DFT results

[r2SCAN+rVV10] amorphous phase of Ta₂O₅, reaction Ta-O + HBr → Ta-Br + H-O of one molecule with one Ta-O bond, after reaction at a single typical 1.9 Å bond, target Ta originally 6-fold coordinated by O, leaving O 3-fold by Ta at 125° and 140° to the bond (remark: a learned potential made the glass; other bonds change too; the molecule splits at another bond first; the attacked bond doesn't fully break): Bader charge on Ta at the site of attack = 2.90 e, Bader charge on the leaving O atom = -1.29 e, Bader charge of the molecule-derived Br = -0.49 e, Bader charge on the transferred H atom = 0.67 e